DFT results

Compound & Symmetry & Case & Theory & Remark & Result \\
\hline
Lu$_2$Sc$_2$CS$_3$ & Cmmm & - & TM & - & N(E) within ~0.4 eV of E$_F$ 0.299 states/eV per atom \\
Hf$_2$Sn & I4/mcm & (100) surface, 13.6 Å film & r²SCAN & - & γ$_{surf}$ 2.08 J m-2 \\
Fe$_2$CoPt$_3$ & Cmmm & - & EAM (force field) & - & bulk modulus K 220 GPa \\
Co$_2$AgCu & R3m & (11$\bar{2}$0) surface, 3.9 Å film & GGA-PBEsol & - & N(E) within ~0.2 eV of E$_F$ 0.722 states/eV per atom; near-E$_F$ spin polarization -59.79 %; maximum site-projected spin moment 1.906 Bohr magnetons \\
Sb$_6$Se$_6$TeS$_2$ & Cm & - & rev-vdW-DF2 & - & formation energy referenced to the R3m phases of Sb$_2$Se$_2$Te and Sb$_2$Se$_2$S 3.590 meV atom⁻¹ \\
Zr4PtCu & P4/mmm & - & r²SCAN & - & length of lattice vector a 3.307 Å; c lattice constant 10.84 Å; mass per unit volume 8.739 g cm⁻³; average nearest-neighbor distance 2.876 Å; minimum atomic pair distance r$_{min}$ 2.875 Å \\
Au2CuZn4 & R-3m & - & OFR2 & doubtful & N(E) within ~0.4 eV of E$_F$ 0.256 states/eV per atom \\
In8P5As3 & P3m1 & neutral In-on-P antisite (site 1 of 5), 48-atom cell & r²SCAN & - & mean radial displacement of the defect's first coordination shell (positive outward) 0.192 Å; maximum host-atom displacement 0.198 Å \\